## K2PbCuF8 (space group P-1)
DFT-r2SCAN results
shortest Cu–F bond length: 1.82 Å
shortest Pb–F bond length: 2.05 Å
shortest K–F bond length: 2.58 Å

## NbOBr2Cl (space group C2)
r2SCAN+rVV10 results
shortest Nb–O bond length: 1.78 Å
shortest Nb–Cl bond length: 2.29 Å
shortest Nb–Br bond length: 2.44 Å